Computed values

[r2SCAN meta-GGA] phosphorus on Ru sites in the RuAl(110) / Ta-terminated WC-type TaN(0001) coincidence interface, solute in place of Ru, 1.5 Å away from the interface plane, areal density one solute per 1.51 nm², 6:10 cell matching, rotation angle 24.7°, TaN in-plane strains of 1.6% and -0.5% (remark: not checked against measurements; an idealized interface, with no sites tried inside the TaN; the solute has traded sites with a host atom; the solute relaxes over 1 Å off that site): impurity segregation energy with respect to a substitutional lattice site in bulk RuAl (negative if bound) = -1.34 eV
[HSE06 hybrid DFT] C (carbon) in #227, substitutional fluorine atom (remark: the host's gap may be too narrow): E(+/0) - E_VBM = 1.18 eV, donor ionization energy (+/0) = 4.11 eV, acceptor ionization energy (0/-) = 3.50 eV, E_CBM - E(0/-) = 1.80 eV